Computed values

- BaCa2Ti3O9 in Cmmm, at 6 GPa: r2SCAN volume per atom 12 Å³ per atom